r2SCAN predicts that the L21 Fe<sub>2</sub>VSn (111) surface (top layer Sn, then Fe and, on the other side, top layer Fe, then V) has an average surface energy of 1.93 J/m2 and a tensile surface stress averaged over both faces and all in-plane directions of 1.8 N/m.

r2SCAN predicts that the Al6 Cr1 Ti1 (100) surface (space group P4/mmm) (top layer TiAl<sub>3</sub>, then CrAl<sub>3</sub> and, on the other side, top layer CrAl<sub>3</sub>, then TiAl<sub>3</sub>) has an average surface energy of 1.82 J/m2 and a tensile surface stress averaged over both faces and all in-plane directions of 1.9 N/m.

r2SCAN predicts that the skutterudite IrP<sub>3</sub> (310) surface (top layer P, then 2 P, 2 P (out of 3 P) and 2 Ir and, on the other side, top layer P (out of 3 P), then 2 Ir) has an average surface energy of 1.77 J/m2 and a tensile surface stress averaged over both faces and all in-plane directions of -0.2 N/m.

r2SCAN predicts that the Fe2 S1 Se3 (001) surface (space group Pm) (top layer S, then Fe and, on the other side, top layer Se, then Fe and Se) has an average surface energy of 1.19 J/m2 and a tensile surface stress averaged over both faces and all in-plane directions of 0.3 N/m.

r2SCAN gives the rhombohedral Ni<sub>3</sub>Se<sub>2</sub> (11-20) surface (space group R32) (top layer 2 Se, then 2 Ni and, on the other side, top layer Ni, then 2 Ni) an average surface energy of 1.08 J/m2 and a tensile surface stress averaged over both faces and all in-plane directions of 0.3 N/m.

r2SCAN gives the Ge3 Ru2 (102) surface (space group P-4c2) (top layer half a layer of Ge, then Ge and Ge) an average surface energy of 1.57 J/m2 and a tensile surface stress averaged over both faces and all in-plane directions of 1.1 N/m.

r²SCAN+rVV10 gives the Mo1 S2 Se4 Te2 W3 (0001) surface (space group P3m1) (top layer S, then W, S, Se and Mo and, on the other side, top layer Se, then W, Se and Te) an average surface energy of 0.19 J/m2, a cleavage energy E<sub>cl</sub> of 23.8 meV/Å² and a tensile surface stress averaged over both faces and all in-plane directions of 0.0 N/m.

r²SCAN+rVV10 predicts that the Ag2 Cd1 S1 Sn1 Te3 (010) surface (space group Cm) (top layer CdSnTeS, then Ag and, on the other side, top layer Ag, then 2 Te) has an average surface energy of 0.48 J/m2 and a tensile surface stress averaged over both faces and all in-plane directions of 0.8 N/m.

r2SCAN predicts that the (210) surface of Ca6HfO8 (space group Fm-3m) (ending in O over 2 Ca (out of Ca2HfO2) and O and, on the other side, ending in HfO2 (out of Ca2HfO2) over O) has an average surface energy of 1.37 J/m2, an E<sub>SS</sub> − E<sub>V</sub> (filled surface states) of 0.90 eV, an offset of the empty surface band minimum below the bulk CBM of 0.95 eV and a tensile surface stress averaged over both faces and all in-plane directions of 0.5 N/m.

r2SCAN predicts that the B6 Fe2 Gd5 (01-12) surface (space group R-3m) (top layer half a layer of Fe, then Gd and, on the other side, top layer half a layer of Fe, then 2 B) has an average surface energy of 1.65 J/m2 and a tensile surface stress averaged over both faces and all in-plane directions of 1.3 N/m.

r2SCAN predicts that the Fe1 Ni4 Y1 (001) surface (space group Cmmm) (top layer FeNi<sub>2</sub>, then YNi<sub>2</sub> and, on the other side, top layer YNi<sub>2</sub>, then FeNi<sub>2</sub>) has an average surface energy of 2.23 J/m2 and a tensile surface stress averaged over both faces and all in-plane directions of 1.3 N/m.

r2SCAN predicts that the (001) surface of MnFeB2 (space group P21/m) (ending in Mn over B and, on the other side, ending in Fe over B) has an average surface energy of 2.94 J/m2 and a tensile surface stress averaged over both faces and all in-plane directions of 0.2 N/m.

r2SCAN gives the Mn2 Si2 Sm1 (101) surface (space group I4/mmm) (top layer Sm, then Mn and, on the other side, top layer Mn, then Si) an average surface energy of 1.71 J/m2 and a tensile surface stress averaged over both faces and all in-plane directions of 0.3 N/m.

r2SCAN predicts that the (010) surface of CaCu5Al7 (space group Imm2) (ending in half a plane of Al over Al and 4 Cu and, on the other side, ending in half a plane of Al over CaCuAl3) has an average surface energy of 1.37 J/m2 and a tensile surface stress averaged over both faces and all in-plane directions of 1.5 N/m.

r2SCAN gives the CoSn-type NiIn (0001) surface (top layer Ni<sub>3</sub>In, then 2 In and, on the other side, top layer 2 In, then Ni<sub>3</sub>In) an average surface energy of 1.24 J/m2 and a tensile surface stress averaged over both faces and all in-plane directions of 1.9 N/m.

r2SCAN gives the (0001) surface of AlB2-type ScB2 (space group P6/mmm) (ending in Sc over 2 B and, on the other side, ending in 2 B over Sc) an average surface energy of 3.46 J/m2 and a tensile surface stress averaged over both faces and all in-plane directions of 1.1 N/m.

r2SCAN predicts that the (101) surface of HfZr4C5 (space group I4/mmm) (ending in half a plane of C over Zr, C, Zr, C, Zr, C and Hf and, on the other side, ending in half a plane of C over Zr, C and Hf) has an average surface energy of 3.62 J/m2 and a tensile surface stress averaged over both faces and all in-plane directions of 0.3 N/m.

r2SCAN gives the Au1 Ba1 Pt1 Sn2 (001) surface (space group P4/nmm) (top layer Ba, then Sn and, on the other side, top layer Pt, then 2 Sn) an average surface energy of 0.99 J/m2 and a tensile surface stress averaged over both faces and all in-plane directions of -0.4 N/m.

r²SCAN+rVV10 gives the Ag1 Mo6 Te6 (10-1) surface (space group C2/m) (top layer Te, then Te, Ag and Mo and, on the other side, top layer Te, then Te and Mo) an average surface energy of 0.33 J/m2 and a tensile surface stress averaged over both faces and all in-plane directions of 0.0 N/m.

r2SCAN gives the Al5 V6 Zn1 (011) surface (space group Immm) (top layer Zn, then V and, on the other side, top layer V, then Al and V) an average surface energy of 2.21 J/m2 and a tensile surface stress averaged over both faces and all in-plane directions of 0.8 N/m.

r2SCAN gives the (010) surface of orthorhombic CaZrO3 (space group Pnma) (ending in CaO over O and, on the other side, ending in O over Zr) an average surface energy of 1.30 J/m2, an E<sub>SS</sub> − E<sub>V</sub> (filled surface states) of 0.66 eV, an offset of the empty surface band minimum below the bulk CBM of 0.32 eV and a tensile surface stress averaged over both faces and all in-plane directions of 0.3 N/m.

r²SCAN+rVV10 gives the Ba2 Bi2 S1 Sc2 (103) surface (space group I4/mmm) (top layer ScS, then Bi and, on the other side, top layer Bi, then Ba<sub>2</sub>Sc) an average surface energy of 0.73 J/m2 and a tensile surface stress averaged over both faces and all in-plane directions of 0.3 N/m.

r²SCAN+rVV10 predicts that the Ag2 S1 Se3 Sn1 Sr1 (1-11) surface (space group P1) (top layer SeS, then SrAg<sub>2</sub>Sn and, on the other side, top layer 2 Se, then SrAg<sub>2</sub>Sn) has an average surface energy of 0.36 J/m2 and a tensile surface stress averaged over both faces and all in-plane directions of 1.0 N/m.

r2SCAN gives the (10-11) surface of Y8CuAl3 (space group P63mc) (ending in Y over 2 Y and, on the other side, ending in YAl2 over Y) an average surface energy of 1.19 J/m2 and a tensile surface stress averaged over both faces and all in-plane directions of 1.0 N/m.